First-principles data

r2SCAN+U+rVV10 predicts that CrSnSeO4 [#1] has a calculated density of 5.49 g/cm³ and a formation energy with respect to competing phases of 65 meV atom⁻¹.
r2SCAN meta-GGA gives NbMnCo [#74] a calculated density of 8.57 g/cm³, an E_coh per atom of 4.87 eV per atom and a DOS(EF) of 0.99 per eV per atom.
r2SCAN+U+rVV10 predicts that Fe8O9(OH)6 [#6] has a calculated density of 4.41 g/cm³ and a formation energy with respect to competing phases of 28 meV atom⁻¹.
r2SCAN meta-GGA predicts that Cu2Zr2O5 [#71] has a calculated density of 5.97 g/cm³, a formation energy with respect to competing phases of 165 meV atom⁻¹ and an E_coh per atom of 6.21 eV per atom.
r2SCAN+rVV10 predicts that SnTeO4 [C2] has a calculated density of 6.51 g/cm³, a formation energy with respect to competing phases of 27 meV atom⁻¹ and an E_coh per atom of 4.41 eV per atom.
r2SCAN meta-GGA gives LiCo3C [Pm-3m] a calculated density of 6.11 g/cm³, an E_coh per atom of 4.53 eV per atom and a DOS(EF) of 0.319 per eV per atom.
r2SCAN+rVV10 gives ZrRu2O7 [#4] a calculated density of 6.06 g/cm³, a formation energy with respect to competing phases of 90 meV atom⁻¹ and an E_coh per atom of 5.73 eV per atom.
r2SCAN meta-GGA gives GdScO3 [#63] a calculated density of 6.81 g/cm³ and an E_coh per atom of 7.06 eV per atom. Experimentally, GdScO3 (perovskite, Pnma) has a density of 6.638 g/cm³ (from unit-cell volume).
r2SCAN meta-GGA gives CsLiMgH4 [#160] a calculated density of 2.60 g/cm³, a formation energy with respect to competing phases of 33 meV atom⁻¹ and an E_coh per atom of 2.24 eV per atom.
r2SCAN+rVV10 gives Ag2InAs [#25] a calculated density of 7.46 g/cm³, a formation energy with respect to competing phases of 134 meV atom⁻¹, an E_coh per atom of 3.06 eV per atom and a DOS(EF) of 0.22 per eV per atom.
r2SCAN meta-GGA gives Ta2CuB2 [C2/m] a calculated density of 13.15 g/cm³, a formation energy with respect to competing phases of 21 meV atom⁻¹, an E_coh per atom of 7.12 eV per atom and a DOS(EF) of 0.21 per eV per atom.
r2SCAN meta-GGA predicts that Ba2Y2S5 [P21/m] has a calculated density of 4.10 g/cm³, a formation energy with respect to competing phases of 27 meV atom⁻¹ and an E_coh per atom of 5.46 eV per atom.